r2SCAN meta-GGA run on Ti3B4(100) slab [Immm], 7.6 Å thick finished: density of states within about 0.2 eV of the Fermi energy = 0.426 states/eV per atom
r²SCAN+rVV10 run on SrPdAuSi2 [I-4m2] finished: density of states within about 0.2 eV of the Fermi energy = 0.417 states/eV per atom
r²SCAN+rVV10 run on MoNiAu2 [P4mm], (110) surface, 3.9 Å film finished: density of states within about 0.2 eV of the Fermi energy = 0.696 states/eV per atom
GGA-PBEsol run on NaBa2RuO6(110) slab [Fm-3m], 11.6 Å thick finished: density of states within about 0.2 eV of the Fermi energy = 0.528 states/eV per atom, spin polarization near the Fermi level = 56.98 %, largest local magnetic moment (spin contribution) = 0.482 μB
r2SCAN meta-GGA run on LaPdCuSn2 [P21/m] finished: density of states within about 0.2 eV of the Fermi energy = 0.424 states/eV per atom
HSE06 hybrid DFT run on MoCo2(10-10) slab [P63/mmc], 12.0 Å thick finished: density of states within about 0.2 eV of the Fermi energy = 0.396 states/eV per atom, spin polarization near the Fermi level = -9.84 %, largest local magnetic moment (spin contribution) = 2.199 μB
OFR2 run on MgPt2Al [P4/mmm] finished: density of states within about 0.2 eV of the Fermi energy = 0.267 states/eV per atom, average band velocity magnitude at EF = 7.314 10⁵ m/s
WC run on Rb2RuCl5Br [I4mm], (100) surface, 3.5 Å film finished: density of states within about 0.2 eV of the Fermi energy = 0.825 states/eV per atom, spin polarization near the Fermi level = -100 %, largest local magnetic moment (spin contribution) = 1.424 μB
r2SCAN meta-GGA run on V7Pt(100) slab [I4/mmm], 4.2 Å thick finished: density of states within about 0.2 eV of the Fermi energy = 1.547 states/eV per atom
HSE06 hybrid DFT run on Y3CBi(100) slab [P4/mbm], 10.3 Å thick finished: density of states within about 0.2 eV of the Fermi energy = 0.548 states/eV per atom
r²SCAN+SOC run on TiTaNbIr [F-43m], (110) surface, 8.9 Å film finished: density of states within about 0.2 eV of the Fermi energy = 0.926 states/eV per atom
HSE06 hybrid DFT run on Zr4SnC2Sb(11-20) slab [P-6m2], 6.7 Å thick finished: density of states within about 0.2 eV of the Fermi energy = 0.448 states/eV per atom
rVV10 run on VCoSi(11-20) slab [P63mc], 7.7 Å thick finished: density of states within about 0.2 eV of the Fermi energy = 1.073 states/eV per atom
GGA-PBEsol run on rock-salt plutonium monoantimonide(001) slab, 15.4 Å thick finished: density of states within about 0.2 eV of the Fermi energy = 4.818 states/eV per atom, spin polarization near the Fermi level = 97.45 %, largest local magnetic moment (spin contribution) = 4.907 μB
r2SCAN meta-GGA run on SrMgGa4, slab model of the (10-10) surface, film thickness ~12 Å, plane indexed on the ordered lattice, Pb replacing the outermost Ga atoms (remark: doubtful) finished: density of states within about 0.2 eV of the Fermi energy = 0.376 states/eV per atom
r²SCAN+SOC run on La3Rh2In3(10-10) slab [P-62m], 6.6 Å thick (remark: doubtful) finished: density of states within about 0.2 eV of the Fermi energy = 0.717 states/eV per atom
DFT-LDA run on chromium tetraboride [Pnnm] finished: density of states within about 0.2 eV of the Fermi energy = 0.090 states/eV per atom
WC run on CaIrSn [P4/nmm], (100) surface, 11.0 Å film finished: density of states within about 0.2 eV of the Fermi energy = 0.587 states/eV per atom
r²SCAN+rVV10 run on iron monoaluminide(010) slab [Imma], 8.0 Å thick finished: density of states within about 0.2 eV of the Fermi energy = 0.546 states/eV per atom, spin polarization near the Fermi level = -39.78 %, largest local magnetic moment (spin contribution) = 2.785 μB
r2SCAN meta-GGA run on Sc3Rh4Zn(10-10) slab [R-3m], 5.1 Å thick finished: density of states within about 0.2 eV of the Fermi energy = 0.553 states/eV per atom
r²SCAN+rVV10 run on Zr2VN2(110) slab [C2/m], 8.2 Å thick finished: density of states within about 0.2 eV of the Fermi energy = 0.597 states/eV per atom
TASK run on IrRh4Al5 [P4/mmm], (110) surface, 8.4 Å film finished: density of states within about 0.2 eV of the Fermi energy = 0.359 states/eV per atom
HSE06 hybrid DFT run on Ba2IrO4(100) slab [I4/mmm], 10.0 Å thick finished: density of states within about 0.2 eV of the Fermi energy = 0.305 states/eV per atom
HSE06 hybrid DFT run on ZrCoZn [P-62m] finished: density of states within about 0.2 eV of the Fermi energy = 0.567 states/eV per atom